Simulation summary

Formula, System, Theory, Remark, Result
N occupying the oxygen site in underdense a-InGaZnO4 (ρ = 5.53 g cm⁻³), "at an O site originally bonded to Ga at 1.81 Å, Ga at 1.90 Å, In at 2.14 Å", HSE06 hybrid DFT, "a learned potential made the glass; not checked against measurements, and a related check on crystals missed; one site in one model", (+1/-1) transition level above the valence band 1.58 eV
Te-I, Mo interstitial, HSE06 hybrid DFT, "an unsure finite-size correction; a lower state may be missing; spin-orbit coupling matters here, and is left out; less sure for a partly filled d or f shell; a charge may not be stable; this method missed its lab check", (+2/+1) double donor level above the valence band 0.24 eV; (+2/+1) double donor level below the conduction band 0.48 eV; (+1/0) donor level above the valence band 0.36 eV; (+1/0) donor level below the conduction band 0.36 eV; (0/-2) transition level above the valence band 0.70 eV; (0/-2) transition level below the conduction band 0.02 eV